compound & space group & method & result \\
\hline
Sc2Pd3Al9 & C2/c & r2SCAN & elastic constant (C44) 72.2 GPa; elastic constant (C55) 75.2 GPa; elastic constant (C66) 76.9 GPa; elastic constant (C15) 4.2 GPa; elastic constant (C25) -2.6 GPa; elastic constant (C35) 5.2 GPa \\
intermetallic Ca$_{2}$Mg$_{3}$Cu$_{2}$Ga & No. 8 & r2SCAN & elastic constant (C44) 32.5 GPa; elastic constant (C55) 27.0 GPa; elastic constant (C66) 33.6 GPa; elastic constant (C15) -2.0 GPa; elastic constant (C25) 4.3 GPa; elastic constant (C35) -7.5 GPa \\
Cr$_{3}$CN & No. 63 & r2SCAN & elastic constant (C11) 372 GPa; elastic constant (C12) 93.9 GPa; elastic constant (C13) 104 GPa; elastic constant (C22) 343 GPa; elastic constant (C23) 101 GPa; elastic constant (C33) 308 GPa \\
europium zirconium sulfide EuZrS$_{3}$ & No. 62 & r2SCAN & elastic constant (C11) 154 GPa; elastic constant (C12) 41.8 GPa; elastic constant (C13) 62.2 GPa; elastic constant (C22) 146 GPa; elastic constant (C23) 38.9 GPa; elastic constant (C33) 99.5 GPa \\
intermetallic TiTaAl & No. 194 & r2SCAN & elastic constant (C11) 295 GPa; elastic constant (C12) 103 GPa; elastic constant (C13) 69.8 GPa; elastic constant (C33) 332 GPa; elastic constant (C44) 78.3 GPa \\
Sn$_{3}$SbAs$_{4}$ & No. 65 & r2SCAN & elastic constant (C11) 122 GPa; elastic constant (C12) 28.5 GPa; elastic constant (C13) 63.4 GPa; elastic constant (C22) 160 GPa; elastic constant (C23) 28.3 GPa; elastic constant (C33) 122 GPa \\
Ta4CoSi & I422 & r2SCAN & elastic constant (C11) 364 GPa; elastic constant (C12) 179 GPa; elastic constant (C13) 147 GPa; elastic constant (C33) 378 GPa; elastic constant (C44) 116 GPa; elastic constant (C66) 127 GPa \\
lanthanum tin bismuth telluride La$_{8}$SnBi$_{4}$Te$_{3}$ & No. 166 & r2SCAN+rVV10 & elastic constant (C11) 94.2 GPa; elastic constant (C12) 28.3 GPa; elastic constant (C13) 42.7 GPa; elastic constant (C33) 79.3 GPa; elastic constant (C44) 47.3 GPa; elastic constant (C14) -20.3 GPa \\
chromium titanium oxide CrTiO$_{4}$ & No. 14 & r2SCAN+U & elastic constant (C44) 157 GPa; elastic constant (C55) 106 GPa; elastic constant (C66) 206 GPa; elastic constant (C15) 36.4 GPa; elastic constant (C25) -16.8 GPa; elastic constant (C35) 21.4 GPa \\
barium gold sulfide BaAuS$_{6}$ & No. 2 & r2SCAN+rVV10 & elastic constant (C11) 101 GPa; elastic constant (C12) 8.8 GPa; elastic constant (C13) 21.5 GPa; elastic constant (C22) 67.2 GPa; elastic constant (C23) 8.9 GPa; elastic constant (C33) 39.0 GPa \\
Sr2Fe2(PO4)3F2 & P-1 & r2SCAN+U & elastic constant (C44) 39.6 GPa; elastic constant (C55) 33.3 GPa; elastic constant (C66) 50.9 GPa; elastic constant (C14) 3.7 GPa; elastic constant (C15) 3.7 GPa; elastic constant (C16) -6.2 GPa \\
magnesium cobalt aluminum silicide Mg$_{3}$CoAl$_{3}$Si$_{2}$ & No. 189 & r2SCAN & elastic constant (C11) 149 GPa; elastic constant (C12) 41.9 GPa; elastic constant (C13) 77.2 GPa; elastic constant (C33) 83.1 GPa; elastic constant (C44) 66.8 GPa \\
Y4AsP2S & P2/m & r2SCAN & elastic constant (C44) 76.1 GPa; elastic constant (C55) 76.5 GPa; elastic constant (C66) 63.4 GPa; elastic constant (C15) -20.3 GPa; elastic constant (C25) 19.0 GPa; elastic constant (C35) -0.4 GPa \\
C$_{9}$H$_{15}$N$_{3}$O & No. 2 & r2SCAN+rVV10 & elastic constant (C45) -0.4 GPa; elastic constant (C46) -3.0 GPa; elastic constant (C56) 0.5 GPa \\
intermetallic BaPdAl$_{9}$ & No. 194 & r2SCAN & elastic constant (C11) 105 GPa; elastic constant (C12) 48.7 GPa; elastic constant (C13) 52.5 GPa; elastic constant (C33) 171 GPa; elastic constant (C44) 47.9 GPa \\
lanthanum iridium sulfide La$_{5}$IrS$_{4}$ & No. 87 & r2SCAN+rVV10 & elastic constant (C11) 142 GPa; elastic constant (C12) 67.7 GPa; elastic constant (C13) 40.7 GPa; elastic constant (C33) 122 GPa; elastic constant (C44) 27.6 GPa; elastic constant (C66) 33.7 GPa \\